{"formula": "4H-SiC", "sg": "P63mc, #186", "case": "F-on-C substitution, 4H, hexagonal carbon site, +3 charge state, defect density 1e20 cm⁻³, electron-phonon scattering neglected, relaxation time approximation at 300 K", "xc": "HSE06 (partly with r2SCAN force constants) + T-matrix and Boltzmann transport", "remark": "the same calculation in r2SCAN missed its lab check on dopants that give free carriers; the defect's scattering is probably a little low; rough, as a distortion around the defect is nearly unstable", "phonon frequency at 50% thermal conductivity accumulation [THz]": 2.6, "phonon mean free path (MFP) at which cumulative κ reaches 50% of the total [nm]": 900}